Simulation summary

compound & functional & Ga-N distance to the leaving ligand in the reactant [Å] & total Wiberg-Mayer bond order to the leaving ligand & relaxed force constant of the bond that breaks [N/m] & Bader charge on the leaving ligand in the reactant [e] & electronic dissociation energy to unrelaxed fragments [kJ/mol] \\
\hline
gas-phase reaction GaCl2(NEt2) → GaCl2 + NEt2 & PBE0-D3(BJ) & 1.786 & 1.01 & 414 & -0.45 & 322 \\